First-principles data

According to r²SCAN+rVV10, Y2NPo (space group R-3m, #166) has a calculated band gap of 0.0 eV.
According to HSE06, K2Zn(N3)4 (space group I-42m, #121) has a calculated band gap of 5.1 eV.